Calculated properties

With r²SCAN, we obtain for tetragonal Mn3MoN4 (space group P4/mmm, no. 123) a net spin moment of 0.00 Bohr magnetons per atom.
With an optimally tuned hybrid (PBE-based, with a spin-orbit correction), we obtain for NH4CdCl3-type strontium hafnium selenide a theoretical band gap indirectness (E_dir − E_g) from the optimally tuned hybrid of 0.00 eV.
With r²SCAN, we obtain for MnAl3 (space group Pm-3m) a bulk modulus K of 93 GPa.
With r²SCAN, we obtain for triclinic Mo5Si2 (space group P-1, no. 2) a V/N of 14.6 Å³ per atom.
Calculations on rhombohedral copper(II) sulphide (CuS) (space group R-3m, no. 166) with r²SCAN+rVV10 yield a mass density of 4.79 g/cc, a cohesive energy (E_coh) of 3.88 eV atom⁻¹ and an electronic density of states at the Fermi level N(E_F) of 0.279 per eV per atom. Experimentally, CuS (P63/mmc) has a cohesive energy of 670.2 kJ/mol, or 3.473 eV per atom (standard enthalpy of atomisation at 298 K). Experimentally, CuS (covellite, P63/mmc) has a density of 4.7 g/cm³.
With HSE, we obtain for hexagonal CaScCCl (space group P6_3mc, no. 186) a theoretical band gap E_g of 2.32 eV.
With r²SCAN, we obtain for monoclinic B5C2 (space group C2, no. 5) a net spin moment of 0.00 Bohr magnetons per atom.
With r²SCAN+U+rVV10, we obtain for AuCrF7 (space group P21) a net spin moment of 0.00 Bohr magnetons per atom.